Computed values

corundum (Al2O3), Be atom occupying an Al lattice site (Be_Al), charge +2, spin 3/2, about C3 symmetry, nucleus: O with 4 Al at 1.87 to 2.03 Å, 2.47 Å from the atom with the most spin, mean of 3 alike / r²SCAN on HSE06 geometries / quadrupole coupling eQVzz/h of ¹⁷O -1.18 MHz / net spin on the atom (in its Voronoi cell) 0.160 electrons